Sr<sub>5</sub>Si<sub>7</sub>(30-32) surface (space group P-62m) | r²SCAN+rVV10 | workfunction 3.11 eV
Ba<sub>3</sub>Ca<sub>4</sub>(107) surface (space group I4/mmm) | r2SCAN | workfunction 2.50 eV